DFT results

[r2SCAN] tetragonal Pd7SbAs2 [I4/mmm]: E_f = -0.4 eV per atom
[r2SCAN+DMFT at 600 K with no U on the anions, paramagnetic, from the conductivity under 0.5 eV] SnV2O6 [P-31m]: DMFT plasma energy from the partial conductivity sum rule with a cutoff of 0.5 eV = 2.60 eV
[Boltzmann equation in r2SCAN] Cu2ZnSiSe4 [Pmn21]: off-diagonal share of the lattice thermal conductivity at 300 K from r2SCAN Boltzmann transport = 2.86 %, anisotropy factor κ_lat(max)/κ_lat(min) at T = 300 K from the BTE with the r2SCAN meta-GGA = 1.28, lattice thermal conductivity along the least conductive direction at 300 K (BTE, r2SCAN) = 4.22 W/mK, r2SCAN average phonon linewidth-to-frequency ratio at 300 K = 2.1 %, directionally averaged lattice thermal conductivity κL at 300 K from the r2SCAN phonon BTE = 4.88 W/mK
[LDA] LiBa3Ti5Ta3O21 [Cmc21]: E_f = -3.4 eV per atom
[r2SCAN] monoclinic Mg3Ga2Se6 [C2]: cell volume per atom = 26 Å³/atom
[HSE06+D3] monoclinic (C5H6N5)2Cl2·H2O [P2/c]: calculated band gap = 4.5 eV
[r2SCAN] hexagonal Zr4TlC3 [P6_3/mmc]: magnetic moment = 0.0 μB per atom
[r2SCAN] C14 ScFe2 [P63/mmc]: width of the hyperbolic energy window = 0.00 eV, chroma = 4, lightness L* = 80, red–green coordinate a* = 0.00, CIE b* = 4, minimum ħω_p over polarizations = 2.72 eV
[HSE06+D3] Li2S [Fm-3m]: calculated band gap = 4.3 eV
[r2SCAN+rVV10] In3Se2S2 [C2/m]: E_f = -0.7 eV per atom
[the bands' velocities (r2SCAN, with PBEsol's spin-orbit correction)] orthorhombic TaNb12In3 [Pmmm]: r²SCAN intraband plasma frequency with spin-orbit coupling correction, if any = 2.73 eV
[r2SCAN] zinc-blende SiC, (100) face (remark: may be polar): surface formation energy = 3.6 J/m^2; vs observed: SiC (phase not stated): mean surface energy 2.8 J/m² (ceramic)
[perturbation theory (r2SCAN)] tetragonal ordered Mg0.2Zn0.8Se [I-4], temperature: 900, bands: hse06, carriers: electrons, doping: 19: high-frequency dielectric constant used as input to AMSET = 5.9
[r2SCAN+rVV10] trigonal SrGe2, (02-21) face: surface formation energy = 0.8 J/m^2
[r2SCAN] tetragonal Cd2SiS4 [I-42m], (100) face: surface formation energy = 0.4 J/m^2
[HSE06] Tm5Pt2Te2 [Cmcm] (remark: 4f levels left out): calculated band gap = 0.0 eV
[r2SCAN+rVV10] monoclinic Cu2ZnSnTe2Se2 [C2]: crystallographic density Dx = 5.92 g/cm³, ΔE vs. competing phases = 36 meV/atom, cohesive energy per atom = 3.32 eV per atom
[Boltzmann equation in the hybrid HSE06] rhombohedral AgHf4N3 [R-3m] (remark: without scattering by electrons; metallic, and in good metals electrons carry most of the heat; the lattice part leaves out scattering by electrons, so may be too high): HSE06 Boltzmann-transport lattice thermal conductivity anisotropy (highest/lowest direction) at 300 K = 3.24, smallest principal value of the HSE06 BTE lattice thermal conductivity tensor at 300 K = 2.58 W/mK, Tr(κph)/3 at 300 K at the HSE06 level = 6.4 W/mK
[r2SCAN] orthorhombic BaCl2 [Pnma], (001) face: surface formation energy = 0.3 J/m^2
[r2SCAN] cubic Sr3AlO [Pm-3m]: magnetic moment = 0.0 μB per atom
[phonons alone in r2SCAN, at 300 K] tetragonal BaCoRuP2 [I-4m2]: electron MFP at 300 K (r²SCAN, incl. SOC correction if any) = 10.8 nm, phonon contribution to the electrical resistivity at 300 K = 23.39 μΩ cm
[r2SCAN] monoclinic Cs2Cr3Te6 [C2/m]: K0 = 29 GPa
[r2SCAN, for the best-conducting or the mean polarisation] tetragonal Hf2Ta2Rh [I4/mmm] (remark: above a zero of ε1 at 3.60 eV that is too damped to count): first plasmon energy Ep (best-conducting or mean polarisation) = 20.11 eV
[r2SCAN, from the Fermi surface] tetragonal ZrMo2N [P4/nmm]: ⟨ωp⟩ = 4.15 eV